1. hexagonal Mn$_{3}$Nb$_{2}$Sn [P6$_{3}$/mmc]: r²SCAN formation energy -0.08 eV per atom
2. monoclinic As$_{4}$HfNi$_{2}$Pd$_{2}$Ti$_{2}$ [Pm]: r²SCAN electrons per atom (filled shells, Pd 4d) 9.2, band centre from the Fermi level (filled shells, Pd 4d) -3.86 eV, electrons per atom (filled shells, As 4s) 1.6, band centre from the Fermi level (filled shells, As 4s) -12.24 eV, electrons per atom (filled shells, As 4p) 3.8, band centre from the Fermi level (filled shells, As 4p) -4.38 eV
3. tetragonal Fe$_{3}$PdRh$_{2}$ [P4/mmm]: r²SCAN interband ε2 (3 eV) 20, interband ε2 (5 eV) 6.3
4. monoclinic CS$_{2}$Te$_{3}$Y$_{6}$ [C2/m]: r²SCAN (remark: metallic, and in good metals electrons carry most of the heat) bulk over shear modulus 1.55, longitudinal sound speed 5.12 km/s, transverse sound speed 3.02 km/s, mean sound speed 3.34 km/s, Debye temperature 344 K, minimum lattice thermal conductivity 0.74 W/(m K)
5. monoclinic MnO$_{6}$Sr$_{2}$W [C2/m]: r2SCAN+U elastic constant (C11) 238 GPa, elastic constant (C12) 84.0 GPa, elastic constant (C13) 100 GPa, elastic constant (C22) 230 GPa, elastic constant (C23) 93.1 GPa, elastic constant (C33) 240 GPa
6. tetragonal Fe$_{2}$GeMn$_{2}$SiV$_{2}$ [P$\bar{4}$m2]: r²SCAN permittivity at 633 nm (ε1) 38, permittivity at 633 nm (ε2) 51
7. monoclinic AgPd$_{4}$Te [P2$_{1}$/m]: r²SCAN bulk modulus 106 GPa
8. hexagonal IrMgZn$_{4}$ [P6/mmm]: r²SCAN shear modulus 63.3 GPa, Young's modulus 161 GPa, Poisson ratio 0.27, density 9.16 g/cm³, hydrostatic bulk modulus 113 GPa, universal anisotropy index 0.15
9. rhombohedral HIrS$_{2}$ [R3m]: r2SCAN+rVV10 computed least direct gap 1.70 eV, computed band gap with spin-orbit coupling 1.56 eV
10. triclinic C$_{7}$H$_{12}$ClNO$_{6}$ [P$\bar{1}$]: HSE computed band gap 4.02 eV
11. NaCu(IO3)3 [P-1]: r²SCAN hole mass (at 5° from c) 5.2 m_e, hole mass (at 11° from [1−10]) 20 m_e
12. orthorhombic Ca$_{2}$Ga$_{4}$Y [Immm]: r²SCAN volume 23.8 Å³ per atom
13. tetragonal AlNi$_{9}$Zn$_{2}$ [P4/mmm]: r²SCAN site moments (Al) -0.03 μB
14. RbAtF2 [R-3m]: r2SCAN shifted to the HSE06 gap with spin–orbit coupling computed onset above band gap 0.77 eV, onset of direct absorption at 10 per μm 6.26 eV, direct absorption at 589 nm 0.00 per μm, efficiency of an ideal solar cell 0.5 μm thick by direct absorption 7.1 %
15. C12H9Ag3As2N2O12 [P-1]: r2SCAN+rVV10 electron mass (at 11° from [1−10]) 4.7 m_e, electron mass (at 20° from a) 31 m_e
16. cubic O$_{6}$PmPuRb$_{2}$ [Fm$\bar{3}$m]: r²SCAN volume 16.5 Å³ per atom